Computed values

Compound; Symmetry; System; Method; Remark; Result
InCa5; P4/mmm; Mg incorporated on the In sublattice, sublattice concentration 1/4; r2SCAN+rVV10; -; density of states N(E) averaged over approximately E_F ± 0.4 eV 0.894 states/eV per atom
CuURbS3; Cmcm; Se incorporated on the S sublattice (5-fold site), sublattice concentration 1/18; DFT-LDA; -; "density of states N(E) averaged over approximately E_F ± 0.4 eV 1.046 states/eV per atom; near-E_F spin polarization 95.73 %; total magnetization of the cell 12 μB; maximum local spin moment 1.762 μB"
NiIn2Te4; I-4; neutral In vacancy (site 2 of 2), 35-atom cell; HSE06 hybrid DFT; -; density of states N(E) averaged over approximately E_F ± 0.4 eV 0.405 states/eV per atom
GaAu2Y3; P4/mmm; neutral Ga antisite on the Au site, supercell of 24 atoms; DFT (PBEsol); -; density of states N(E) averaged over approximately E_F ± 0.4 eV 0.679 states/eV per atom
AuPd2Si4; R-3m; neutral Si antisite on the Au site, supercell of 28 atoms; AM05; -; density of states N(E) averaged over approximately E_F ± 0.4 eV 0.317 states/eV per atom
AlGa2Rh4Y; R-3m; neutral Rh monovacancy (11-fold site), supercell of 32 atoms; BEEF-vdW; -; density of states N(E) averaged over approximately E_F ± 0.4 eV 0.338 states/eV per atom
ordered In0.5Ga0.5Sb; C222; Sn incorporated on the In sublattice (site 2 of 2), sublattice concentration 1/9; HSE06 hybrid DFT; doubtful: the cells may differ in a second way, such as a distortion that only some of them made, so their differences needn't come from the stated change; density of states N(E) averaged over approximately E_F ± 0.4 eV 0.370 states/eV per atom
RuCoV2; P4/mmm; -; DFT (PBEsol); -; "density of states N(E) averaged over approximately E_F ± 0.4 eV 1.165 states/eV per atom; near-E_F spin polarization 20.48 %; maximum local spin moment 1.284 μB; energy relative to the composition-weighted average of VRu and VCo in their Pm-3m forms -6.611 meV per atom"
IrLaO5; C2/c; N incorporated on the O sublattice (site 1 of 3), 10% N doping; AM05; -; "density of states N(E) averaged over approximately E_F ± 0.4 eV 0.520 states/eV per atom; near-E_F spin polarization 11.10 %; total magnetization of the cell 1.008 μB; maximum local spin moment 0.170 μB"
Ag2YSr2; P4/mbm; In incorporated on the Ag sublattice, sublattice concentration 1/12; optPBE-vdW; -; density of states N(E) averaged over approximately E_F ± 0.4 eV 0.947 states/eV per atom
NiPt6Fe5; Cmmm; -; r2SCAN meta-GGA; -; "density of states N(E) averaged over approximately E_F ± 0.4 eV 0.595 states/eV per atom; near-E_F spin polarization -54.92 %; maximum local spin moment 3.442 μB"
Ti2IrAl3; P63/mmc; Ru substituting for Ir, 1 in 6; DFT (PBEsol); -; "density of states N(E) averaged over approximately E_F ± 0.4 eV 0.930 states/eV per atom; near-E_F spin polarization 1.17 %; total magnetization of the cell 6.29 μB; maximum local spin moment 0.424 μB"
AuInSb; F-43m; -; optPBE-vdW; -; density of states N(E) averaged over approximately E_F ± 0.4 eV 0.553 states/eV per atom
ScGe2; Cmcm; -; HSE06 hybrid DFT; doubtful; density of states N(E) averaged over approximately E_F ± 0.4 eV 0.305 states/eV per atom
GaNiFeMn; F-43m; Cd incorporated on the Ga sublattice, sublattice concentration 1/8; r2SCAN+rVV10; doubtful: the cell isn't fully relaxed; "density of states N(E) averaged over approximately E_F ± 0.4 eV 0.742 states/eV per atom; near-E_F spin polarization -25.16 %; total magnetization of the cell 44.68 μB; maximum local spin moment 3.435 μB"
SnZn8Cu4; C2/m; neutral Cu antisite on the Zn site (10-fold site), supercell of 26 atoms; BEEF-vdW; -; density of states N(E) averaged over approximately E_F ± 0.4 eV 0.294 states/eV per atom